First-principles data

Q: What does r2SCAN+rVV10 give for the (10-10)-oriented 180° domain wall in AlN with the wurtzite structure (IDB* zigzag inversion domain boundary, -4% biaxial strain perpendicular to the c axis) (remark: this method missed its lab check)?
A: The expansion across the wall is 2 pm.

Task: estimate the r2SCAN+rVV10 result for the 180° domain wall on (21-30) in wurtzite ZnSe (an IDB* with a kink every 2½ cells, whose step moves those kinks, at +3% biaxial strain across the polar axis) (remark: this method missed its lab check).
Answer: expansion across the wall 10 pm

Task: estimate the r2SCAN+rVV10 result for the (11-20)-oriented 180° domain wall in GaN with the wurtzite structure (armchair polarity-inversion boundary at +5% biaxial strain across the c axis) (remark: this method missed its lab check).
Answer: expansion across the wall 6 pm

Q: What does r2SCAN+rVV10 give for the (31-40)-oriented 180° domain wall in BN with the wurtzite structure (an IDB* broken by a kink at every 3.5 cells, which steps forward by shifting these kinks along, with both directions across the polar axis strained by -4%) (remark: this method missed its lab check)?
A: The expansion across the wall is 2 pm.

Q: What does r2SCAN+rVV10 give for the (10-10)-oriented 180° domain wall in CuBr with the wurtzite structure (IDB* zigzag inversion domain boundary, +3% biaxial strain perpendicular to the c axis) (remark: this method missed its lab check)?
A: The expansion across the wall is -5 pm.

Task: estimate the r2SCAN+rVV10 result for the (10-10)-oriented 180° domain wall in BeO with the wurtzite structure (IDB* zigzag inversion domain boundary, -4% biaxial strain perpendicular to the c axis) (remark: this method missed its lab check).
Answer: expansion across the wall 1 pm

Q: What does r2SCAN+rVV10 give for the (31-40)-oriented 180° domain wall in LiI with the wurtzite structure (an IDB* broken by a kink at every 3.5 cells, which steps forward by shifting these kinks along, with both directions across the polar axis strained by +3%) (remark: this method missed its lab check)?
A: The expansion across the wall is 6 pm.

Q: What does r2SCAN+rVV10 give for the (10-10)-oriented 180° domain wall in CdSe with the wurtzite structure (IDB* zigzag inversion domain boundary, -3% biaxial strain perpendicular to the c axis) (remark: this method missed its lab check)?
A: The expansion across the wall is 9 pm.

Task: estimate the r2SCAN+rVV10 result for the (10-10)-oriented 180° domain wall in SiC with the wurtzite structure (IDB* running along the zigzag direction) (remark: this method missed its lab check).
Answer: expansion across the wall 3 pm

Q: What does r2SCAN+rVV10 give for the (10-10)-oriented 180° domain wall in ZnO with the wurtzite structure (IDB* zigzag inversion domain boundary, +3% biaxial strain perpendicular to the c axis) (remark: this method missed its lab check)?
A: The expansion across the wall is 5 pm.

Task: estimate the r2SCAN+rVV10 result for the (21-30)-oriented 180° domain wall in MgTe with the wurtzite structure (an IDB* broken by a kink at every 2.5 cells, which steps forward by shifting these kinks along, with both directions across the polar axis strained by -3%) (remark: this method missed its lab check).
Answer: expansion across the wall 10 pm

Task: estimate the r2SCAN+rVV10 result for the (10-10)-oriented 180° domain wall in MgSe with the wurtzite structure (IDB* running along the zigzag direction) (remark: this method missed its lab check).
Answer: expansion across the wall 7 pm

Task: estimate the r2SCAN+rVV10 result for the (21-30)-oriented 180° domain wall in CdS with the wurtzite structure (an IDB* broken by a kink at every 2.5 cells, which steps forward by shifting these kinks along, with both directions across the polar axis strained by -3%) (remark: this method missed its lab check).
Answer: expansion across the wall 14 pm

Q: What does r2SCAN+rVV10 give for the (10-10)-oriented 180° domain wall in MgS with the wurtzite structure (IDB* zigzag inversion domain boundary, +3% biaxial strain perpendicular to the c axis) (remark: this method missed its lab check)?
A: The expansion across the wall is 6 pm.

Q: What does r2SCAN+rVV10 give for the (10-10)-oriented 180° domain wall in AlP with the wurtzite structure (IDB* running along the zigzag direction) (remark: this method missed its lab check)?
A: The expansion across the wall is 6 pm.

Q: What does r2SCAN+rVV10 give for the (31-40)-oriented 180° domain wall in GaP with the wurtzite structure (an IDB* broken by a kink at every 3.5 cells, which steps forward by shifting these kinks along, with both directions across the polar axis strained by -3%) (remark: this method missed its lab check)?
A: The expansion across the wall is 7 pm.

Task: estimate the r2SCAN+rVV10 result for the (21-30)-oriented 180° domain wall in ZnS with the wurtzite structure (an IDB* broken by a kink at every 2.5 cells, which steps forward by shifting these kinks along, with both directions across the polar axis strained by -4%) (remark: this method missed its lab check).
Answer: expansion across the wall 9 pm